Nb₅Mn₃ [P4/mmm, #123]
functional: r²SCAN
R at 589 nm: 64.59 %
index of refraction at 589 nm: 4.485
optical extinction coefficient at a wavelength of 589 nm: 4.537
index of refraction at 193 nm: 1.055
optical extinction coefficient at a wavelength of 193 nm: 3.056

Gd₂NiAl₄Si₂ [I4/mmm, #139]
functional: MACE-MPA-0 (machine-learned potential)
remark: without LO-TO splitting
highest-frequency Γ mode without LO–TO splitting: 352 cm-1